Crystal & System & Theory & Remark & Atoms-in-molecules (AIM) charge on Cl in the ground state [e] \\
\hline
bare (0001) β-Si₃N₄ & Cl atom (bonded to N of the surface) of reacted ClF3 (split into Cl (on N) and 3 × F (on Si)), at a coverage of 0.67/nm² & r2SCAN on r2SCAN+rVV10 geometries & the surface is metastable, as it has a lower form; other products may be lower & 0.03 \\